G0W0 with spin-orbit coupling run on WO3 in P4/nmm finished: computed band gap = 1.68 eV [measured: WO3 (P21/c): band gap 2.76 eV]
HSE run on AlNaSe2 in #140 finished: computed smallest valence-to-conduction band separation at the same k-point = 3.62 eV, computed energy gap including spin-orbit interaction = 3.30 eV
r²SCAN run on BiRh2Li in #225 (remark: with spin-orbit coupling) finished: energy relative to competing phases = 42 meV atom⁻¹
r²SCAN run on Co5Ni2 in C2/m finished: ΔH_f = 0.00 eV per atom